DFT results

O vacancy near the amorphous Al2O3/amorphous SiO2 interface, at a depth of 5.2 Å in amorphous Al2O3 from interface 1
functional: HSE
remark: one site in one model; a metastable level; the glass itself may hold the carrier; this method missed its lab check
transition level above valence band of amorphous Al2O3 (0/-1): 5.33 eV
transition level above valence band of amorphous Al2O3 (-1/-2): 4.76 eV